Simulation summary

Task: estimate the PET-OMAD-S (machine-learned potential) result for orthorhombic VW (Cmme, orthorhombic) (remark: without LO-TO splitting).
Answer: highest Γ-point phonon frequency 269 cm-1

Q: What does PET-OMat-S (machine-learned potential) give for rhombohedral HgGa4P4Te (R3m, rhombohedral) (remark: without LO-TO splitting)?
A: The highest Γ-point phonon frequency is 357 cm-1.

Task: estimate the GGA-PBEsol result for tetragonal Ir2CdAl (P4/mmm, tetragonal) (remark: without LO-TO splitting).
Answer: highest Γ-point phonon frequency 348 cm-1

Task: estimate the PET-MAD-S 1.6 (machine-learned potential) result for tetragonal In2GaAsBi2 (I-4m2, tetragonal) (remark: without LO-TO splitting).
Answer: highest Γ-point phonon frequency 198 cm-1

Task: estimate the r²SCAN result for orthorhombic Y2Ir2Cu (Immm, orthorhombic) (remark: without LO-TO splitting).
Answer: highest Γ-point phonon frequency 207 cm-1

Q: What does rigid-ion Morse (force field) give for TiSiO4 (I-4) (remark: without LO-TO splitting)?
A: The highest Γ-point phonon frequency is 1057 cm-1.

Q: What does r²SCAN give for rhombohedral ordered CdS0.25Se0.5Te0.25 (R3m, rhombohedral) (remark: without LO-TO splitting)?
A: The highest Γ-point phonon frequency is 269 cm-1.

Task: estimate the SevenNet-l3i5 (machine-learned potential) result for tetragonal SrAuIn2Ge (I4mm, tetragonal) (remark: without LO-TO splitting).
Answer: highest Γ-point phonon frequency 172 cm-1

Q: What does HSE06 give for cubic Cs2NaZnF6 (Fm-3m, cubic) (remark: without LO-TO splitting)?
A: The highest Γ-point phonon frequency is 423 cm-1.

Task: estimate the GGA-PBEsol result for rhombohedral ordered Hg0.25Cd0.75Se0.25Te0.75 (R3m, rhombohedral) (remark: without LO-TO splitting).
Answer: highest Γ-point phonon frequency 180 cm-1

Q: What does rVV10 give for monoclinic ScSbSe3 (P21/m, monoclinic) (uniaxial [100] strain of -2%) (remark: without LO-TO splitting)?
A: The highest Γ-point phonon frequency is 247 cm-1.

Task: estimate the GGA-PBEsol result for L21 MnCo2Al (-0.8% (001) biaxial strain) (remark: without LO-TO splitting).
Answer: highest Γ-point phonon frequency 364 cm-1

Q: What does GGA-PBEsol give for monoclinic In4N2PAs (Pm, monoclinic) (remark: without LO-TO splitting)?
A: The highest Γ-point phonon frequency is 490 cm-1.

Q: What does r²SCAN give for orthorhombic Y2Rh2Cu (Immm, orthorhombic) (remark: without LO-TO splitting)?
A: The highest Γ-point phonon frequency is 222 cm-1.

Q: What does SevenNet-l3i5 (machine-learned potential) give for orthorhombic BaGe2O3 (Imma, orthorhombic) (remark: without LO-TO splitting)?
A: The highest Γ-point phonon frequency is 708 cm-1.

Q: What does GGA-PBEsol give for rhombohedral ordered Ga0.5Al0.5N (R3m, rhombohedral) (remark: without LO-TO splitting)?
A: The highest Γ-point phonon frequency is 777 cm-1.

Q: What does r²SCAN give for tetragonal Ni2PtPd (P4/mmm, tetragonal) (remark: without LO-TO splitting)?
A: The highest Γ-point phonon frequency is 233 cm-1.

Task: estimate the SevenNet-0 (machine-learned potential) result for rhombohedral In5NAs3Sb (R3m, rhombohedral) (P = 0.5 GPa) (remark: without LO-TO splitting).
Answer: highest Γ-point phonon frequency 484 cm-1

Task: estimate the GGA-PBEsol result for V3B4 (Immm) (-1% uniaxial strain along [100]) (remark: without LO-TO splitting).
Answer: highest Γ-point phonon frequency 923 cm-1

Task: estimate the PET-OMat-S (machine-learned potential) result for B4P2AsSb (R3m) (remark: without LO-TO splitting).
Answer: highest Γ-point phonon frequency 770 cm-1

Task: estimate the r²SCAN result for κ-Co3AlC (remark: without LO-TO splitting).
Answer: highest Γ-point phonon frequency 667 cm-1

Q: What does PBE0+SOC give for Al2GeS (I-42d) (-1.5% biaxial strain in the (110) plane) (remark: without LO-TO splitting)?
A: The highest Γ-point phonon frequency is 410 cm-1.

Task: estimate the rVV10 result for monoclinic MoTeS4 (P2/m, monoclinic) (+2% (100) biaxial strain) (remark: doubtful: it relaxed to a cell whose proportions differ from the given one's by over 8%; without LO-TO splitting).
Answer: highest Γ-point phonon frequency 293 cm-1

Q: What does GGA-PBEsol give for cubic Li3As (Fm-3m, cubic) (remark: without LO-TO splitting)?
A: The highest Γ-point phonon frequency is 384 cm-1.

Q: What does GGA-PBEsol give for monoclinic K2Tl3InBr6 (C2, monoclinic) (+0.5% (001) biaxial strain) (remark: without LO-TO splitting)?
A: The highest Γ-point phonon frequency is 122 cm-1.

Q: What does PBEsol+D3(BJ) give for spinel CdIn2O4 (+2.4% (111) biaxial strain) (remark: without LO-TO splitting)?
A: The highest Γ-point phonon frequency is 575 cm-1.

Q: What does PET-MAD-S 1.6 (machine-learned potential) give for tetragonal BaMg2Bi2 (I4/mmm, tetragonal) (remark: without LO-TO splitting)?
A: The highest Γ-point phonon frequency is 245 cm-1.

Q: What does r²SCAN give for double perovskite Ba2ScTaO6 (remark: without LO-TO splitting)?
A: The highest Γ-point phonon frequency is 813 cm-1.

Q: What does MACE-MPA-0 (machine-learned potential) give for tetragonal CaPbO2S (P4mm, tetragonal) (remark: without LO-TO splitting)?
A: The highest Γ-point phonon frequency is 406 cm-1.

Task: estimate the r2SCAN+D3(BJ) result for trigonal LuZrSbO6 (P312, trigonal) (remark: without LO-TO splitting).
Answer: highest Γ-point phonon frequency 677 cm-1

Q: What does r²SCAN give for chalcopyrite MgGeP2 (+1% (100) biaxial strain) (remark: without LO-TO splitting)?
A: The highest Γ-point phonon frequency is 384 cm-1.

Task: estimate the r²SCAN result for CsRbIn2O2 (Cm) (remark: without LO-TO splitting).
Answer: highest Γ-point phonon frequency 402 cm-1